Computed values

compound & space group & system & functional & remark & isotropic HFC a$_{iso}$ for cobalt-59 [MHz] & anisotropic ⁵⁹Co hyperfine parameter b (A∥ = a + 2b) [MHz] \\
\hline
tetragonal strontium titanate & I4/mcm & Co atom occupying a Ti lattice site (CoTi), charge +1, spin 1, about C1 symmetry, nucleus: Co with 6 O at 1.75 to 1.99 Å, part of the defect and with the most spin & DD-PBE0 on HSE06 geometries & transition-metal guests' couplings missed their lab check; a lower, rearranged state exists; some of the distortion may be the host's own; the orbital term is left out, and may be large & -92.6 & 65.9 \\